{"formula": "amorphous SiO2 film surface with an areal OH density of 4.1/nm²", "case": "reaction Ru(tmm)(CO)3 → Ru(tmm)(CO)2* + CO (Ru(tmm)(CO)3 = tricarbonyl(trimethylenemethane)ruthenium) at a full inhibitor layer of trimethoxy(phenyl)silane (bound by SiPh(OMe)3 + H* → SiC8H11O2* + CH4O; 2.1 per nm²), less one molecule per cell,, 1.45 nm² cell, gas at 10 Pa", "xc": "transition-state theory on rev-vdW-DF2//r2SCAN+rVV10", "remark": "not checked against measurements; an unconfirmed saddle; one patch of a glass that a learned potential made; the reference layer relaxed to a lower form; the slab has a lower form; with estimated vibrations", "log10 of the net turnover frequency in s⁻¹ at 150 °C, neglecting competing reactions": -15.2, "log10 of the net turnover frequency in s⁻¹ at 250 °C, neglecting competing reactions": -12.6, "log10 of the net turnover frequency in s⁻¹ at 350 °C, neglecting competing reactions": -10.9}